First-principles data

We ran r2SCAN+rVV10 on a loss peak (mostly the Si-H stretch of SiH bonded to Ge and two Si) in the infrared difference spectrum (after less before, reacting groups only, field normal to the surface, 20 cm-1 line width) of the step H* + H* → H2(g) (at the two atoms of one dimer (Si-H and Ge-H)) on otherwise clean Si(001)-(2×1) surface (A_cell = 2.4 nm²) (remark: the product may have lower forms) and found that its ω_harm is 2171 cm-1.
When the band of the antisymmetric N-C stretch of CH3 bonded to N (mixed with the rock of CH3 bonded to N; the higher in wavenumber of 2 such; one mode per cell) at the reacting site after the step O-H* + HfCp(NMe2)3 → O-Hf(C5H5)(NMe2)2* + HNMe2 on α-cristobalite SiO2(101) with a single-silanol density of 4.9 nm⁻² (A_cell = 1.6 nm²) is calculated with r2SCAN+rVV10 (remark: such values missed their lab check in r2SCAN+rVV10; the product may have lower forms), the ω_harm is 1177 cm-1.